r2SCAN run on InGaZnO4 in the amorphous phase, O atom (bonded to 2 In and 1 Ga; to 2 In and 2 Ga without the defect; 2.08 Å from the defect) at interstitial H (charge -1; as a hydroxyl; nearest metals Ga at 2.5 Å, Ga at 2.7 Å, In at 2.7 Å, Zn at 2.7 Å and Ga at 2.8 Å) (remark: not checked against measurements; a learned potential made the glass; it may ionize in a larger cell; metals trap two of the electrons, and in HSE06 such forms are almost never as stable as charge +1; includes a lasting rearrangement of the glass; without the cell's charged background, about 0.2 eV higher per unit of positive charge; with the core hole its sign may differ) finished: O 1s binding energy shift in the initial-state approximation, relative to the O mean in the pristine film = 0.04 eV, O 1s binding energy shift in the initial-state approximation, relative to the same atom without the defect = -0.58 eV